Computed values

Within r²SCAN, ScMgGe2 (space group Cmcm, No. 63) is found to have a magnetic moment of 0.00 μB per atom.
Within r²SCAN, Hf5Pb2B8 (space group R-3m, No. 166) is found to have a magnetic moment of 0.00 μB per atom.
Within r²SCAN+rVV10, Mg2Tc(BF4)6 (space group P-1, No. 2) (remark: the magnetic order is undecided) is found to have a magnetic moment of 0.15 μB per atom.
Within r²SCAN, LuInF6 (space group R-3, No. 148) is found to have a magnetic moment of 0.00 μB per atom.
ErZnGa (space group P63mc) was studied in r²SCAN (remark: 4f moments left out), where its magnetic moment equals 0.00 μB per atom.
Within r²SCAN, Pt2HgGa (space group P4/mmm, No. 123) is found to have a magnetic moment of 0.00 μB per atom.
CaCd5As2Cl6 (space group P-3m1) was studied in r²SCAN+rVV10, where its magnetic moment equals 0.00 μB per atom.
Ta4Ni20Po3TeSe4 (space group Amm2, No. 38) was studied in r²SCAN+rVV10, where its magnetic moment equals 0.00 μB per atom.
Within r²SCAN, CrV3O9 (space group P63/mmc) is found to have a magnetic moment of 0.00 μB per atom.
Ta6Ni30Cu6TlTe6 (space group Cmmm, No. 65) was studied in r²SCAN+rVV10, where its magnetic moment equals 0.00 μB per atom.
Nb10ZnAl4 (space group I4/m, No. 87) was studied in r²SCAN, where its magnetic moment equals 0.26 μB per atom.
Within r²SCAN+rVV10, ordered Cs0.125K0.875Si (space group P23, No. 195) is found to have a magnetic moment of 0.00 μB per atom.